Calculations on a onefold-coordinated O atom bonded to a single Hf near the interface of amorphous HfO$_2$ on monolayer MoS$_2$ (1.4 Å into the amorphous HfO2 from interface 1, total charge 0, reaction: O-H + H′2 → O-H′ + HH′) with r2SCAN+rVV10 + harmonic transition-state theory (remark: one path at one site in one model; more than one step, with one saddle converged; only H's modes are counted; no tunnelling; not checked against measurements) yield a kinetic isotope effect on the forward rate, hydrogen over deuterium (at 125 °C) of 4.0, a kinetic isotope effect on the forward rate, hydrogen over deuterium (at 400 °C) of 2.6, a kinetic isotope effect on the reverse rate, hydrogen over deuterium (at 125 °C) of 4.0 and a kinetic isotope effect on the reverse rate, hydrogen over deuterium (at 400 °C) of 2.6. Calculations on a Ge-centred dangling bond with O₂Ge back-bonds near the interface of GeO$_2$ on Ge(001), model #2 (1.1 Å into the amorphous GeO2 from interface 1, total charge 0, reaction: Ge-H + HF → Ge-F + H2) with r2SCAN + harmonic transition-state theory (remark: one path at one site in one model; only H's modes are counted; no tunnelling; not checked against measurements) yield a kinetic isotope effect on the forward rate, hydrogen over deuterium (at 125 °C) of 3.5, a kinetic isotope effect on the forward rate, hydrogen over deuterium (at 400 °C) of 2.3, a kinetic isotope effect on the reverse rate, hydrogen over deuterium (at 125 °C) of 2.5 and a kinetic isotope effect on the reverse rate, hydrogen over deuterium (at 400 °C) of 2.1. With r2SCAN + harmonic transition-state theory, we obtain for an N-Ga2Al dangling bond near the polar Al$_{0.25}$Ga$_{0.75}$N/SiO$_2$ interfaces (0.8 Å into the Al0.25Ga0.75N from interface 2, the N face, (000-1), of Al0.25Ga0.75N against SiO2, total charge 0, reaction: N-H → bare N + H on a nearby anion) (remark: one path at one site in one model; only H's modes are counted, with one too many at the saddle; no tunnelling; not checked against measurements) a kinetic isotope effect on the forward rate, hydrogen over deuterium (at 125 °C) of 2.8, a kinetic isotope effect on the forward rate, hydrogen over deuterium (at 400 °C) of 1.7, a kinetic isotope effect on the reverse rate, hydrogen over deuterium (at 125 °C) of 2.7 and a kinetic isotope effect on the reverse rate, hydrogen over deuterium (at 400 °C) of 1.7. Calculations on a regular Al-O bond near the interface of amorphous Al$_2$O$_3$ on SnO(001) (0.4 Å into the amorphous Al2O3 from interface 1, total charge 0, reaction: Al-O + H2O → Al-OH + H-O) with r2SCAN+rVV10 + harmonic transition-state theory (remark: one path at one site in one model; may include a change elsewhere in the stack; only H's modes are counted, with one too many at the saddle; no tunnelling; not checked against measurements) yield a kinetic isotope effect on the forward rate, hydrogen over deuterium (at 125 °C) of 1.7, a kinetic isotope effect on the forward rate, hydrogen over deuterium (at 400 °C) of 1.4, a kinetic isotope effect on the reverse rate, hydrogen over deuterium (at 125 °C) of 1.6 and a kinetic isotope effect on the reverse rate, hydrogen over deuterium (at 400 °C) of 1.3. With r2SCAN + harmonic transition-state theory, we obtain for a Si DB backed by three Si atoms near the Si(001)/HfO$_2$ interface (0.6 Å into the Si from interface 1, the upper (001) face of Si against HfO2, total charge 0, reaction: Si-H → bare Si + H on a nearby anion) (remark: one path at one site in one model; only H's modes are counted; no tunnelling; the same calculation in HSE06 missed its lab check) a kinetic isotope effect on the forward rate, hydrogen over deuterium (at 125 °C) of 2.3 and a kinetic isotope effect on the forward rate, hydrogen over deuterium (at 400 °C) of 1.8. Calculations on an O vacancy near the interface of monoclinic HfO2(001) on amorphous SiO2 (2.6 Å into the monoclinic HfO2 from interface 2, total charge +1, reaction: H in the O vacancy → the vacancy + H on a nearby anion) with r2SCAN + harmonic transition-state theory (remark: one path at one site in one model; only H's modes are counted; no tunnelling; not checked against measurements) yield a kinetic isotope effect on the forward rate, hydrogen over deuterium (at 125 °C) of 0.9, a kinetic isotope effect on the forward rate, hydrogen over deuterium (at 400 °C) of 1.1, a kinetic isotope effect on the reverse rate, hydrogen over deuterium (at 125 °C) of 2.6 and a kinetic isotope effect on the reverse rate, hydrogen over deuterium (at 400 °C) of 2.0. Calculations on V_O near the SiO$_2$/Si(001) interface, model 3 (0.9 Å into the Si from interface 1, total charge 0, reaction: Si-Si + H2O → Si-OH + H-Si) with r2SCAN + harmonic transition-state theory (remark: one path at one site in one model; the bonds that change differ from those named; the reactants have a lower arrangement; only H's modes are counted, with one too many at the saddle; no tunnelling; not checked against measurements) yield a kinetic isotope effect on the forward rate, hydrogen over deuterium (at 125 °C) of 1.7 and a kinetic isotope effect on the forward rate, hydrogen over deuterium (at 400 °C) of 1.3. Calculations on oxygen vacancy (V_O) in the vicinity of the Al$_2$O$_3$/Al$_{0.25}$Ga$_{0.75}$N(0001) interface (2.7 Å into the amorphous Al2O3 from interface 1, the Ga face, (0001), of Al0.25Ga0.75N against Al2O3, total charge +2, reaction: H in the O vacancy + H on a nearby anion → the vacancy + H2) with r2SCAN + harmonic transition-state theory (remark: one path at one site in one model; only H's modes are counted, with one too many at the saddle; no tunnelling; not checked against measurements) yield a kinetic isotope effect on the forward rate, hydrogen over deuterium (at 125 °C) of 1.4 and a kinetic isotope effect on the forward rate, hydrogen over deuterium (at 400 °C) of 1.1.